First-principles data

monoclinic IIn4O4P (C2/m) was studied in DFT-LDA, where its DOS near EF (about ±0.2 eV) equals 0.358 states/eV per atom. cubic Fe4N (Pm-3m) (+0.5% uniaxial strain along [001]) was studied in rSCAN, where its DOS near EF (about ±0.2 eV) equals 0.585 states/eV per atom, its spin polarisation of the electronic states near the Fermi level equals -69.08 % and its largest local spin magnetic moment μ_spin equals 3.044 μB. In the lab, unstrained Fe4N (perovskite type, Pm-3m) shows an ordered moment of 2 μB (for Fe, Fe(f) site). hexagonal CSi (P63/mmc) was studied in r²SCAN, where its DOS near EF (about ±0.2 eV) equals 0.076 states/eV per atom and its energy relative to the P3m1 phase equals 860.7 meV atom⁻¹. Within WC, monoclinic Ga4NiZn (C2/m) is found to have a DOS near EF (about ±0.2 eV) of 0.320 states/eV per atom. Within GGA-PBEsol, trigonal ordered IrNiSi0.5Ge0.5 (P3m1) is found to have a DOS near EF (about ±0.2 eV) of 0.639 states/eV per atom. monoclinic Ge4Si2Ti2W (C2) (+2.4% uniaxial strain along [010], other dimensions held) was studied in r²SCAN, where its DOS near EF (about ±0.2 eV) equals 0.291 states/eV per atom, its energy relative to the unstrained structure equals 7.367 meV atom⁻¹ and its applied uniaxial stress (σ > 0 for tension) equals 6.514 GPa. Within rSCAN, tetragonal Au2NdSn2 (I4/mmm) is found to have a DOS near EF (about ±0.2 eV) of 1.091 states/eV per atom, a spin polarisation of the electronic states near the Fermi level of 71.20 % and a largest local spin magnetic moment μ_spin of 3.021 μB. Within SCAN, hexagonal NiTe2Zr6 (P-62m) is found to have a DOS near EF (about ±0.2 eV) of 0.525 states/eV per atom.